Computed values

We ran DFT (r2SCAN) on Ca3In2Ga4 in C2/m and found that its product of resistivity and electron mean free path along the least favourable axis is 41.3 ×10⁻¹⁶ Ω m².

When Y4Mg3Pt2 in P2/m is calculated with DFT (r2SCAN), the product of resistivity and electron mean free path along the least favourable axis is 30.3 ×10⁻¹⁶ Ω m².

When Sc8Ag2Al in C2/m is calculated with DFT (r2SCAN), the product of resistivity and electron mean free path along the least favourable axis is 34.3 ×10⁻¹⁶ Ω m².

We ran DFT (r2SCAN) on MnPt3Ga in C2/c and found that its product of resistivity and electron mean free path along the least favourable axis is 21.6 ×10⁻¹⁶ Ω m².

When Sr3Au8Ga3 in C2/m is calculated with DFT (r2SCAN), the product of resistivity and electron mean free path along the least favourable axis is 26.8 ×10⁻¹⁶ Ω m².

We ran r2SCAN+rVV10 on LaSn3Se6 in P21/m and found that its product of resistivity and electron mean free path along the least favourable axis is 164 ×10⁻¹⁶ Ω m².

We ran DFT (r2SCAN) on La3In2Sn in P-3m1 and found that its product of resistivity and electron mean free path along the least favourable axis is 31.4 ×10⁻¹⁶ Ω m².

We ran DFT (r2SCAN) on ordered In0.5Ga4.5Sn in P4/mmm and found that its product of resistivity and electron mean free path along the least favourable axis is 14.8 ×10⁻¹⁶ Ω m².

We ran DFT (r2SCAN) on Cu6Au5Ge in Immm and found that its product of resistivity and electron mean free path along the least favourable axis is 15.9 ×10⁻¹⁶ Ω m².

When Zr2FeCo in P4/mmm is calculated with DFT (r2SCAN), the product of resistivity and electron mean free path along the least favourable axis is 11.4 ×10⁻¹⁶ Ω m² and the transport spin polarization Pt is 45 %.

When La8RuIr2Pd in P2/m is calculated with DFT (r2SCAN), the product of resistivity and electron mean free path along the least favourable axis is 28.6 ×10⁻¹⁶ Ω m².

We ran DFT (r2SCAN) on Ca2Ir2Al3 in C2/m and found that its product of resistivity and electron mean free path along the least favourable axis is 35.3 ×10⁻¹⁶ Ω m².

When FePt2Be in P4/mmm is calculated with DFT (r2SCAN), the product of resistivity and electron mean free path along the least favourable axis is 9.62 ×10⁻¹⁶ Ω m² and the transport spin polarization Pt is 34 %.

When SrNbIr in P4/nmm is calculated with DFT (r2SCAN), the product of resistivity and electron mean free path along the least favourable axis is 116 ×10⁻¹⁶ Ω m².

When ScNb5C5 in C2/m is calculated with DFT (r2SCAN), the product of resistivity and electron mean free path along the least favourable axis is 22.8 ×10⁻¹⁶ Ω m².

We ran DFT (r2SCAN) on Sr3Ag3Sn8 in C2/m and found that its product of resistivity and electron mean free path along the least favourable axis is 78.8 ×10⁻¹⁶ Ω m².

When Ag2ICl4 in C2/m is calculated with r2SCAN+rVV10, the product of resistivity and electron mean free path along the least favourable axis is 313 ×10⁻¹⁶ Ω m².

When ScZn3 in P63/mmc is calculated with DFT (r2SCAN), the product of resistivity and electron mean free path along the least favourable axis is 14.6 ×10⁻¹⁶ Ω m².

When La3CuGe3 in Imm2 is calculated with DFT (r2SCAN), the product of resistivity and electron mean free path along the least favourable axis is 320 ×10⁻¹⁶ Ω m².

We ran DFT (r2SCAN) on Sr3In3Ga in C2/m and found that its product of resistivity and electron mean free path along the least favourable axis is 229 ×10⁻¹⁶ Ω m².

When SrMg3Pt2 in C2/m is calculated with DFT (r2SCAN), the product of resistivity and electron mean free path along the least favourable axis is 35.3 ×10⁻¹⁶ Ω m².

We ran DFT (r2SCAN) on La2PtAl3 in P6_3/mmc and found that its product of resistivity and electron mean free path along the least favourable axis is 22.7 ×10⁻¹⁶ Ω m².

We ran DFT (r2SCAN) on VNiPt in Pmmn and found that its product of resistivity and electron mean free path along the least favourable axis is 53.3 ×10⁻¹⁶ Ω m².

When La4PdGe2 in I-42d is calculated with DFT (r2SCAN), the product of resistivity and electron mean free path along the least favourable axis is 60.5 ×10⁻¹⁶ Ω m².